Computed values

Within r²SCAN+rVV10, the reaction Mo(CO)6 → MoC6O6* (in which the surface's O-H bond parts) on hydroxylated wurtzite ZnO(0001), with 5.6 bridging OH per nm² (1.08 nm² cell) (remark: this method missed its lab check on barriers; the polar slab has an unscreened field) is found to have a reaction barrier from the adsorbed state of 0.29 eV and an ETS relative to the separated reactants of -0.30 eV.
Within optB88-vdW//r²SCAN+rVV10, the reaction MoH2(C5H5)* + H2 → MoH3(C5H5)* + H* (with that H on an atom that held the fragment) on amorphous Si3N4 with 4.3 NH2 and 4.3 NH per nm², carrying the product of N-H* + MoCp2H2 → N-MoH2(C5H5)* + CpH (slab cell with a surface area of 1.16 nm²) (remark: not checked against measurements; includes a rearrangement of the surface; its edge-sharing tetrahedra may be unusually reactive; one patch of a glass that a learned potential made; the slab has a lower form) is found to have a reaction barrier from the adsorbed state of 0.82 eV.
Within r²SCAN+rVV10, the reaction C4H7O2* + H2 → nPrCOOH + H* at a full inhibitor layer of butanoic acid (bound by nPrCOOH → C4H7O2* + ½ H2; 6.3 per nm²) on clean Ru(0001) surface (slab cell with a surface area of 1.57 nm²) (remark: this method missed its lab check on layers' densities and losses) is found to have a reaction barrier from the adsorbed state of 0.97 eV, an ETS relative to the separated reactants of 0.47 eV, an adsorbed-product state energy with respect to the isolated reactants of 0.20 eV, an overall energy change of reaction from isolated reactants to isolated products of 1.70 eV, a net reaction energy with reactants and products at infinite separation and the surface annealed of 1.50 eV and a desorption energy of the gaseous by-product of 1.51 eV.
Within optB88-vdW//r²SCAN+rVV10, the reaction Cl* + MoF6 → F* + MoF5Cl on chlorinated monoclinic HfO2(-111) surface with 2.3 terminal and 6.9 bridging Cl atoms per nm² (slab cell with a surface area of 1.31 nm²) (remark: r2SCAN+rVV10 missed its lab check on barriers; includes the strain of a crowded layer; the saddle covers only part of the step) is found to have a reaction barrier from the adsorbed state of 0.92 eV and an ETS relative to the separated reactants of 0.54 eV.